Q: What does PET-OMAD-S (machine-learned potential) give for Al5P2As2Sb (I-4m2)?
A: The C44 is 46.90 GPa, the polycrystalline Poisson's ratio ν (Hill average) is 0.281, the Vickers hardness predicted by an empirical model is 5.349 GPa, the longitudinal sound speed in the polycrystalline material is 5.862 km/s, the speed of sound (shear waves, polycrystal) is 3.234 km/s and the Debye temperature Θ_D from the average sound velocity is 377.5 K.

Q: What does PET-OMat-S (machine-learned potential) give for V3AuCu intermetallic (I4mm)?
A: The C44 is 40.71 GPa, the polycrystalline Poisson's ratio ν (Hill average) is 0.366, the longitudinal sound speed in the polycrystalline material is 4.903 km/s, the speed of sound (shear waves, polycrystal) is 2.255 km/s and the Debye temperature Θ_D from the average sound velocity is 313.9 K.

Task: estimate the HSE06 result for cobalt aluminum silicide (Co2AlSi) (Fm-3m).
Answer: C44 125.0 GPa, maximum spin magnetic moment on a single atom 0.911 μ_B, polycrystalline Poisson's ratio ν (Hill average) 0.274, longitudinal sound speed in the polycrystalline material 7.402 km/s, speed of sound (shear waves, polycrystal) 4.130 km/s and Debye temperature Θ_D from the average sound velocity 619.6 K

Q: What does SevenNet-l3i5 (machine-learned potential) give for scandium lutetium oxide (ScLuO3) (P-6m2)?
A: The C44 is 33.43 GPa, the polycrystalline Poisson's ratio ν (Hill average) is 0.326, the longitudinal sound speed in the polycrystalline material is 6.171 km/s, the speed of sound (shear waves, polycrystal) is 3.134 km/s and the Debye temperature Θ_D from the average sound velocity is 414.4 K.

Task: estimate the GGA-PBEsol result for Ni2CuIn4 (I4/mmm).
Answer: C44 55.61 GPa, polycrystalline Poisson's ratio ν (Hill average) 0.317, longitudinal sound speed in the polycrystalline material 4.323 km/s, speed of sound (shear waves, polycrystal) 2.238 km/s and Debye temperature Θ_D from the average sound velocity 289.2 K

Task: estimate the PET-MAD-S 1.6 (machine-learned potential) result for yttrium indium gallium nitride (YIn2GaN4) (P3m1).
Answer: C44 32.35 GPa, polycrystalline Poisson's ratio ν (Hill average) 0.347, longitudinal sound speed in the polycrystalline material 5.701 km/s, speed of sound (shear waves, polycrystal) 2.760 km/s and Debye temperature Θ_D from the average sound velocity 372.8 K

Task: estimate the HSE06 result for calcium silver zinc phosphide (Ca3Ag2Zn2P4) (P-3m1).
Answer: C44 35.33 GPa, polycrystalline Poisson's ratio ν (Hill average) 0.252, longitudinal sound speed in the polycrystalline material 5.282 km/s, speed of sound (shear waves, polycrystal) 3.042 km/s and Debye temperature Θ_D from the average sound velocity 367.6 K

Task: estimate the PET-OMat-S (machine-learned potential) result for Zr2TiRh3 (P4/mmm).
Answer: C44 36.56 GPa, polycrystalline Poisson's ratio ν (Hill average) 0.411, longitudinal sound speed in the polycrystalline material 4.848 km/s, speed of sound (shear waves, polycrystal) 1.882 km/s and Debye temperature Θ_D from the average sound velocity 247.8 K

Task: estimate the PET-OMat-S (machine-learned potential) result for MoSi2C3 (P3m1).
Answer: C44 84.35 GPa, polycrystalline Poisson's ratio ν (Hill average) 0.285, longitudinal sound speed in the polycrystalline material 8.583 km/s, speed of sound (shear waves, polycrystal) 4.704 km/s and Debye temperature Θ_D from the average sound velocity 697.1 K

Q: What does GGA-PBEsol give for strontium nickel fluoride (SrNi2F6) (P-31m)?
A: The C44 is 38.67 GPa, the maximum spin magnetic moment on a single atom is 1.675 μ_B, the polycrystalline Poisson's ratio ν (Hill average) is 0.344, the longitudinal sound speed in the polycrystalline material is 5.140 km/s, the speed of sound (shear waves, polycrystal) is 2.508 km/s and the Debye temperature Θ_D from the average sound velocity is 350.9 K.

Task: estimate the SevenNet-l3i5 (machine-learned potential) result for ZnCdMgTeO6 (R3).
Answer: C44 46.01 GPa, polycrystalline Poisson's ratio ν (Hill average) 0.310, longitudinal sound speed in the polycrystalline material 5.758 km/s, speed of sound (shear waves, polycrystal) 3.020 km/s and Debye temperature Θ_D from the average sound velocity 441.3 K

Q: What does PET-OMAD-S (machine-learned potential) give for magnesium cadmium zinc sulfide (MgCd2ZnS4) (P-42m)?
A: The C44 is 29.64 GPa, the polycrystalline Poisson's ratio ν (Hill average) is 0.352, the longitudinal sound speed in the polycrystalline material is 4.706 km/s, the speed of sound (shear waves, polycrystal) is 2.248 km/s and the Debye temperature Θ_D from the average sound velocity is 265.8 K.

Q: What does GGA-PBEsol give for lanthanum palladium antimonide (LaPdSb) (F-43m)?
A: The C44 is 30.24 GPa, the polycrystalline Poisson's ratio ν (Hill average) is 0.316, the longitudinal sound speed in the polycrystalline material is 4.149 km/s, the speed of sound (shear waves, polycrystal) is 2.153 km/s and the Debye temperature Θ_D from the average sound velocity is 243.4 K.

Task: estimate the PET-MAD-S 1.6 (machine-learned potential) result for Ga7N5As2 (R3m).
Answer: C44 25.90 GPa, polycrystalline Poisson's ratio ν (Hill average) 0.301, longitudinal sound speed in the polycrystalline material 4.988 km/s, speed of sound (shear waves, polycrystal) 2.663 km/s and Debye temperature Θ_D from the average sound velocity 362.5 K

Task: estimate the PET-OMat-S (machine-learned potential) result for TiNb5CN5 (P3m1).
Answer: C44 164.3 GPa, polycrystalline Poisson's ratio ν (Hill average) 0.235, longitudinal sound speed in the polycrystalline material 8.527 km/s, speed of sound (shear waves, polycrystal) 5.017 km/s and Debye temperature Θ_D from the average sound velocity 743.8 K

Q: What does PET-OMat-S (machine-learned potential) give for Ag4CaBi2 (R-3m)?
A: The C44 is 7.52 GPa, the polycrystalline Poisson's ratio ν (Hill average) is 0.415, the longitudinal sound speed in the polycrystalline material is 2.681 km/s, the speed of sound (shear waves, polycrystal) is 1.021 km/s and the Debye temperature Θ_D from the average sound velocity is 120.0 K.

Task: estimate the MACE-MPA-0 (machine-learned potential) result for beryllium indium aluminum telluride (BeInAlTe4) (I-4).
Answer: C44 28.28 GPa, highest zone-center phonon frequency of the computed cell 451.2 1/cm, polycrystalline Poisson's ratio ν (Hill average) 0.272, longitudinal sound speed in the polycrystalline material 3.557 km/s, speed of sound (shear waves, polycrystal) 1.990 km/s and Debye temperature Θ_D from the average sound velocity 208.3 K

Task: estimate the MACE-MPA-0 (machine-learned potential) result for rubidium potassium lutetium bromide (RbK2LuBr6) (R3).
Answer: C44 5.16 GPa, polycrystalline Poisson's ratio ν (Hill average) 0.337, longitudinal sound speed in the polycrystalline material 2.272 km/s, speed of sound (shear waves, polycrystal) 1.128 km/s and Debye temperature Θ_D from the average sound velocity 109.2 K

Task: estimate the SevenNet-0 (machine-learned potential) result for TiSi4C5 (P3m1).
Answer: C44 64.66 GPa and polycrystalline Poisson's ratio ν (Hill average) 0.308

Q: What does PET-OMat-S (machine-learned potential) give for Al3InB2As6 (P3m1)?
A: The C44 is 34.43 GPa, the polycrystalline Poisson's ratio ν (Hill average) is 0.274, the Vickers hardness predicted by an empirical model is 5.791 GPa, the longitudinal sound speed in the polycrystalline material is 5.314 km/s, the speed of sound (shear waves, polycrystal) is 2.964 km/s and the Debye temperature Θ_D from the average sound velocity is 355.3 K.

Task: estimate the PET-MAD-S 1.6 (machine-learned potential) result for Cd5HgSSe5 (R3).
Answer: C44 11.94 GPa, polycrystalline Poisson's ratio ν (Hill average) 0.367, longitudinal sound speed in the polycrystalline material 3.434 km/s, speed of sound (shear waves, polycrystal) 1.573 km/s and Debye temperature Θ_D from the average sound velocity 173.0 K

Q: What does PET-MAD-S 1.6+D3(BJ) (machine-learned potential) give for Na3LuBr6 (R3)?
A: The C44 is 11.36 GPa, the polycrystalline Poisson's ratio ν (Hill average) is 0.313, the longitudinal sound speed in the polycrystalline material is 2.831 km/s, the speed of sound (shear waves, polycrystal) is 1.478 km/s and the Debye temperature Θ_D from the average sound velocity is 159.7 K.

Q: What does PET-OMat-S (machine-learned potential) give for potassium cadmium gallium selenide (KCd2GaSe4) (I-4)?
A: The C44 is 6.39 GPa and the polycrystalline Poisson's ratio ν (Hill average) is 0.400.

Q: What does HISS give for YAgSSe (R3m)?
A: The C44 is 0.44 GPa.